AlGaS3 (aluminum gallium sulfide) (No. 155)
functional: HSE06@PBE
theoretical minimum direct energy gap: 2.566 eV

Ti3Hg intermetallic (No. 221)
functional: r²SCAN
total DOS at the Fermi energy: 1.129 states/eV per atom

ordered MgTe0.25Se0.75 (No. 160), (0001) plane strained biaxially by -3%
functional: LDA
directional harmonic mean hole mass ⟨1/m_h*⟩⁻¹: 0.413 m_e
strain-induced change in total energy: 13.15 meV per atom
mean in-plane normal stress in the tension-positive convention: -2.638 GPa

CaPb3 (Pm-3m)
functional: PBEsol
a-axis lattice constant: 4.864 Å
density ρ: 9.548 g/cc
⟨d_NN⟩: 3.439 Å
expt.: a = 4.9 Å (cP4)